DFT results

ZrGeSi$_{2}$O$_{8}$ [P3m1, No. 156]
functional: DFT-r2SCAN
electron band mass: 0.65 m_0

4H-SiC, P63mc symmetry prior to optimization
functional: DFT-PBEsol
computed E$_{g}$: 2.11 eV
lab value: band gap = 3.27 eV (4H, indirect, exciton gap)

HfZrNi6 [P-6m2]
functional: MACE-MPA-0 (machine-learned potential)
mean atomic volume: 13.1 Å3/atom

HgZnTe$_{2}$ [R3m, No. 160]
functional: DFT-PBE
remark: without LO-TO splitting
highest-frequency Γ mode without LO–TO splitting: 162 cm⁻¹